According to DFT-r2SCAN, orthorhombic La4Ni3Sn8 in Pmm2 has a DOS(E_F) (with SOC) of 0.45 per eV per atom.

At the DFT-r2SCAN level, monoclinic AuSc6Se3S2 in C2/m shows a DOS(E_F) (with SOC) of 0.36 per eV per atom.

At the DFT-r2SCAN level, orthorhombic Nb12MoSn3 in Pmmm shows a DOS(E_F) (with SOC) of 0.83 per eV per atom.

At the r2SCAN+rVV10 level, tetragonal Ba2Ag4Sb3As in P-4m2 shows a DOS(E_F) (with SOC) of 0.36 per eV per atom.

According to DFT-r2SCAN, tetragonal Hf2TaGa2 in P4/mbm has a DOS(E_F) (with SOC) of 0.65 per eV per atom.

At the DFT-r2SCAN level, HfZr3P4 in P3m1 shows a DOS(E_F) (with SOC) of 0.30 per eV per atom and a spin-orbit-corrected cohesive energy E_coh of 6.07 eV per atom.

According to DFT-r2SCAN, hexagonal LaPt2Al3 in P6/mmm has a DOS(E_F) (with SOC) of 0.51 per eV per atom and a spin-orbit-corrected cohesive energy E_coh of 5.18 eV per atom.

According to DFT-r2SCAN, cubic Cu3Bi in Pm-3m has a DOS(E_F) (with SOC) of 0.29 per eV per atom.

At the DFT-r2SCAN level, rhombohedral Ta3V3Rh2 in R32 shows a DOS(E_F) (with SOC) of 0.49 per eV per atom and a spin-orbit-corrected cohesive energy E_coh of 6.21 eV per atom.

According to DFT-r2SCAN, Ta8W2Ru in C2/m has a DOS(E_F) (with SOC) of 0.77 per eV per atom and a spin-orbit-corrected cohesive energy E_coh of 7.57 eV per atom.

According to DFT-r2SCAN, monoclinic Sr8PdAu2 in C2/m has a DOS(E_F) (with SOC) of 0.64 per eV per atom.

At the DFT-r2SCAN level, rhombohedral Sc4RhPt2Ag in R-3m shows a DOS(E_F) (with SOC) of 0.52 per eV per atom.

According to DFT-r2SCAN, tetragonal YIr4Si2 in P42/mnm has a DOS(E_F) (with SOC) of 0.45 per eV per atom and a spin-orbit-corrected cohesive energy E_coh of 6.41 eV per atom.

At the DFT-r2SCAN level, orthorhombic Pt3InSb2 in Cmcm shows a DOS(E_F) (with SOC) of 0.38 per eV per atom.

According to DFT-r2SCAN, orthorhombic BaCaPtSi3 in Fmmm has a DOS(E_F) (with SOC) of 0.41 per eV per atom.

At the DFT-r2SCAN level, monoclinic Ni3IrSb8 in P2/m shows a DOS(E_F) (with SOC) of 0.34 per eV per atom.

According to DFT-r2SCAN, orthorhombic Ta5Ga13 in Cmmm has a DOS(E_F) (with SOC) of 0.24 per eV per atom.

According to DFT-r2SCAN, C14 PuOs2 has a DOS(E_F) (with SOC) of 1.12 per eV per atom.

At the DFT-r2SCAN level, orthorhombic Hf2PdPt5 in Pbam shows a DOS(E_F) (with SOC) of 0.06 per eV per atom.

According to DFT-r2SCAN, NiRu2Pt in Pmma has a DOS(E_F) (with SOC) of 0.95 per eV per atom and a spin-orbit-corrected cohesive energy E_coh of 5.46 eV per atom.

According to DFT-r2SCAN, tetragonal TaPd4Au4 in I4/mmm has a DOS(E_F) (with SOC) of 0.31 per eV per atom.

At the DFT-r2SCAN level, tetragonal Ag5Au4 in I4/mmm shows a DOS(E_F) (with SOC) of 0.27 per eV per atom.

According to DFT-r2SCAN, hexagonal Zr5Sn3Ge in P63/mcm has a DOS(E_F) (with SOC) of 0.50 per eV per atom.

At the DFT-r2SCAN level, monoclinic Ag2Au5Al2 in C2/m shows a DOS(E_F) (with SOC) of 0.28 per eV per atom.

At the DFT-r2SCAN level, tetragonal Ti4PdBi2 in I4/mcm shows a DOS(E_F) (with SOC) of 0.64 per eV per atom.

At the DFT-r2SCAN level, monoclinic Mn2Pt3Ga in C2/m shows a DOS(E_F) (with SOC) of 0.25 per eV per atom.

According to DFT-r2SCAN, monoclinic RbAm2F8 in C2/m has a DOS(E_F) (with SOC) of 0.96 per eV per atom.

According to DFT-r2SCAN, orthorhombic Au8Zn2Si in Immm has a DOS(E_F) (with SOC) of 0.29 per eV per atom.

According to r2SCAN+rVV10, trigonal OsCl6 in P-31m has a DOS(E_F) (with SOC) of 0.48 per eV per atom and a spin-orbit-corrected cohesive energy E_coh of 2.86 eV per atom.

At the r2SCAN+rVV10 level, monoclinic Rb2AuI8 in C2/m shows a DOS(E_F) (with SOC) of 0.15 per eV per atom.

At the DFT-r2SCAN level, orthorhombic NiPaU2S5 in Cmc21 shows a DOS(E_F) (with SOC) of 0.39 per eV per atom.

According to r2SCAN+rVV10, monoclinic LaPdScTe3 in P21/m has a DOS(E_F) (with SOC) of 0.06 per eV per atom.